| Crystal | Symmetry | Functional | Result |
|---|---|---|---|
| AgAlGeSe4 | I-4, #82 | r²SCAN+rVV10 | stiffness coefficient c16 -0.9 GPa |
| SrCa2Cu | Cmcm, #63 | r²SCAN | stiffness coefficient c11 32.1 GPa; stiffness coefficient c12 16.3 GPa; stiffness coefficient c13 20.1 GPa; stiffness coefficient c22 28.2 GPa; stiffness coefficient c23 16.8 GPa; stiffness coefficient c33 22.5 GPa |
| Ba2FeV2O8(OH) | P21/m | r²SCAN+U | stiffness coefficient c44 39.2 GPa; stiffness coefficient c55 37.6 GPa; stiffness coefficient c66 45.1 GPa; stiffness coefficient c15 -12.0 GPa; stiffness coefficient c25 -1.8 GPa; stiffness coefficient c35 -3.5 GPa |
| C15H14Cl2CuN6O2 | P-1 | r²SCAN+rVV10 | stiffness coefficient c11 28.6 GPa; stiffness coefficient c12 11.7 GPa; stiffness coefficient c13 16.1 GPa; stiffness coefficient c22 18.7 GPa; stiffness coefficient c23 12.2 GPa; stiffness coefficient c33 26.1 GPa |
| NbZn3Ga3 | R-3m | r²SCAN | stiffness coefficient c11 223 GPa; stiffness coefficient c12 66.6 GPa; stiffness coefficient c13 47.0 GPa; stiffness coefficient c33 192 GPa; stiffness coefficient c44 52.0 GPa; stiffness coefficient c14 13.0 GPa |
| CsB9H14 | P-1, #2 | r²SCAN | stiffness coefficient c44 6.8 GPa; stiffness coefficient c55 2.5 GPa; stiffness coefficient c66 5.2 GPa; stiffness coefficient c14 0.3 GPa; stiffness coefficient c15 2.4 GPa; stiffness coefficient c16 0.3 GPa |
| ZnIn3AsSe4 | P1, #1 | r²SCAN+rVV10 | stiffness coefficient c44 16.4 GPa; stiffness coefficient c55 28.7 GPa; stiffness coefficient c66 29.5 GPa; stiffness coefficient c14 0.1 GPa; stiffness coefficient c15 0.2 GPa; stiffness coefficient c16 0.1 GPa |
| C4H6CuN8 | P21/c | r²SCAN+rVV10 | stiffness coefficient c11 17.2 GPa; stiffness coefficient c12 9.4 GPa; stiffness coefficient c13 6.5 GPa; stiffness coefficient c22 84.2 GPa; stiffness coefficient c23 19.3 GPa; stiffness coefficient c33 28.8 GPa |